Computed values

1. Si on the Ta site at the (10-11) twin boundary in WC-type TaN, Ta substitutional site, 1.0 Å off the boundary plane, 1 solute/0.90 nm²: r2SCAN (remark: not checked against measurements) segregation energy from substitutional solution in the TaN bulk (negative when the solute is bound) -1.33 eV